Ruddlesden-Popper Ba2ZrO4 by DFT-r2SCAN (remark: doubtful: it includes the strain energy of another functional's geometry) → formation energy -3.36 eV/atom
Bi2SiWO8 in Pm by DFT-PBE (remark: doubtful: it includes the strain energy of another functional's geometry) → formation energy -1.80 eV/atom
LiAuCl2 in R-3m by DFT-r2SCAN → formation energy -0.94 eV/atom
CaSi6N8 in Imm2 by PBEsol+D3(BJ) → formation energy -1.42 eV/atom
ScInN2 in Cm by DFT (LDA) → formation energy -1.09 eV/atom
LaYO3 in P3m1 by DFT-PBEsol → formation energy -3.52 eV/atom
CuScGaC2 in P-4m2 by DFT (LDA) → formation energy 0.60 eV/atom
CuFeSeTe in R3m by PET-OMat-S (machine-learned potential) → formation energy 0.05 eV/atom
Al5P4Sb in Imm2 by DFT-PBE → formation energy -0.50 eV/atom
NaMn4O8 in C2/m by PBE+U → formation energy -1.92 eV/atom
AuAsO2 in R-3m by DFT-PBEsol (remark: doubtful) → formation energy -0.45 eV/atom
CsKGe2Cl6 in P4/mmm by DFT-r2SCAN (remark: doubtful: it includes the strain energy of another functional's geometry) → formation energy -1.46 eV/atom
CuInTe2 in R-3m by DFT-PBE → formation energy -0.21 eV/atom [experimental value: CuInTe2 (I-42d): formation enthalpy = -107.1 kJ/mol]
BiMn2VO7 in Cm by DFT-PBE → formation energy -1.77 eV/atom
HfTiSi4 in Amm2 by SevenNet-0 (machine-learned potential) → formation energy -0.59 eV/atom
Ti4AlN3 in P63/mmc by DFT-PBE → formation energy -1.48 eV/atom
Sn3STe2 in P-3m1 by DFT-PBEsol (remark: doubtful: it includes the strain energy of another functional's geometry) → formation energy -0.31 eV/atom
ZnSn3O4 in P4mm by DFT (LDA) → formation energy -1.43 eV/atom
delta1-MoN by DFT-PBE → formation energy -0.38 eV/atom [experimental value: MoN (phase not stated): formation enthalpy = -70 kJ/mol, or -0.363 eV/atom]
Hf2TaC3 in C2/m, 44% unlike-species pairs, C2/m ordering by DFT (LDA) (remark: doubtful: it includes the strain energy of another functional's geometry) → formation energy -1.00 eV/atom
InGa2PSb2 in I-4m2 by DFT-PBE → formation energy -0.15 eV/atom
Na4TaO4 in I4/m by SevenNet-0 (machine-learned potential) → formation energy -1.82 eV/atom
LaYB8C4 in I4/mmm by PET-OMat-S (machine-learned potential) → formation energy 0.03 eV/atom
Zr2P3I3 in Pm by MS2 (remark: doubtful: it includes the strain energy of another functional's geometry) → formation energy -0.55 eV/atom